First-principles data

Q: What does DFT-PBEsol give for barium manganese tetrafluoride (Cmc2<sub>1</sub>, no. 36)?
A: The spin moment per Mn atom is 4.05 μ_B.
Experiment gives it an ordered moment of 4.8 μB (for Mn, neutron diffraction).

Q: What does SCAN give for sursassite Mn<sub>2</sub>Al<sub>3</sub>Si<sub>3</sub>O<sub>11</sub>(OH)<sub>3</sub>?
A: The spin moment per Mn atom is 4.24 μ_B.